First-principles data

(100)-oriented Al2PdZr2 surface in P4/mbm, thickness t = 19.4 Å; SevenNet-l3i5 (machine-learned potential); surface energy 1.41 J/m2
WC-type TeZr; r2SCAN+SOC; density of states within about 0.4 eV of the Fermi level 0.234 states/eV per atom
AlNTi2 MAX phase, Pt-on-Al substitution, doped with 5.56% platinum; rMS-RPBEl; density of states within about 0.4 eV of the Fermi level 0.430 states/eV per atom
Se3TeTiZr in Pm, As-on-Te substitution (next to 2 Ti and 1 Zr), 1 in every 4 substituted; TM (remark: doubtful: it includes the strain energy of another functional's geometry); substitution energy 0.96 eV
CuRbTe3 in C2/c, Zn-on-Cu substitution, 1 in every 6 substituted; HSE06 (remark: doubtful); density of states within about 0.4 eV of the Fermi level 0.268 states/eV per atom
(010)-oriented Cs3NaTe4 surface in Immm, thickness t = 12.9 Å; PBEsol; electron affinity 2.77 eV
Li2SnGeS4 in Cm, neutral Ge vacancy, 32-atom cell, from the pure elements; r2SCAN+SOC (remark: doubtful: it includes the strain energy of another functional's geometry); formation energy 3.17 eV
(110)-oriented Fe2SiTi surface in Fm-3m, thickness t = 8.0 Å; r2SCAN; surface energy 3.02 J/m2
InAlNSb in P3m1, (11-20) surface, 5.8 Å film; PET-OMAD-S (machine-learned potential); surface energy 0.40 J/m2
(100)-oriented CdMg2Se5Zn2 surface in I-4m2, thickness t = 8.2 Å; PBEsol+D3; electron affinity 3.71 eV
Y3RhSi3 in P-1, neutral Si vacancy (next to 3 Rh, 1 Si and 5 Y), 28-atom cell, from the pure elements; r2SCAN; formation energy 2.59 eV
GaIrO6Sr in P312; EV93; density of states within about 0.2 eV of the Fermi level 0.745 states/eV per atom